First-principles data

SnReS₄ (Imma) | r²SCAN | magnetic moment per atom 0.15 μB per atom
Na₂CeYSe₄ (C2/m) | GGA-PBEsol (remark: doubtful: the smearing may have much effect on the result) | magnetic moment per atom 0.12 μB per atom
Fe3CdSn (R3m), +1.5% biaxial strain in the (0001) plane | GGA-PBE | magnetic moment per atom 1.30 μB per atom
GdCuInO₄ (I4mm), at 6 GPa | LAK | magnetic moment per atom 1.01 μB per atom
GaCrO₃ (R3c) | HSE | magnetic moment per atom 0.60 μB per atom
NiO (R-3m), +1.8% shear strain between [1-100] and [0001] | vdW-DF | magnetic moment per atom 0.00 μB per atom
Li₄MoFe₃P₄ (Amm2) | GGA-PBE | magnetic moment per atom 0.24 μB per atom
NbCr₂MoP₄ (Pm), at 6 GPa | GGA-PBE | magnetic moment per atom 0.25 μB per atom
BaFe₂HfO₆ (R32) | revTPSS | magnetic moment per atom 0.63 μB per atom
CrMn₂Fe₃Ge₂ (R3m) | GGA-PBE | magnetic moment per atom 0.14 μB per atom
NaCoSi₂O₆ (C2/c) | r²SCAN | magnetic moment per atom 0.00 μB per atom
Al₂MnCu (P4/mmm) | LDA | magnetic moment per atom 0.52 μB per atom
Li₄Co₃OF₈ (Cm), +1% biaxial strain in the (100) plane | GGA-PBEsol | magnetic moment per atom 0.56 μB per atom
antiperovskite MgCo₃C | GGA-PBEsol | magnetic moment per atom 0.19 μB per atom
NdS (Fm-3m) | HSE | magnetic moment per atom 1.62 μB per atom
Co₂AuIn₂ (P3m1) | r²SCAN | magnetic moment per atom 0.58 μB per atom
Mn₂PdAu (Fm3̄m) | r2SCAN+rVV10 (remark: not the ground state) | magnetic moment per atom 2.22 μB per atom
VNbTe₄, nanosheet | GGA-PBE | magnetic moment per atom 0.28 μB per atom
SrCaRu2O6 (Imm2) | GGA-PBEsol | magnetic moment per atom 0.35 μB per atom
wolframite nickel tungsten oxide | r²SCAN | magnetic moment per atom 0.00 μB per atom
Mn₂ZnS₃ (C2/m), Immm order | r²SCAN (remark: not the ground state) | magnetic moment per atom 1.65 μB per atom
Fe₃CoB₄ (Pm), -1.5% uniaxial strain along [010] | RPBE | magnetic moment per atom 0.46 μB per atom
FeRu (P4/nmm), +3% biaxial strain in the (001) plane, other dimensions held | GGA-PBEsol | magnetic moment per atom 1.16 μB per atom
Ru4GeSi (P-6m2), at 6 GPa | r²SCAN (remark: doubtful) | magnetic moment per atom 0.40 μB per atom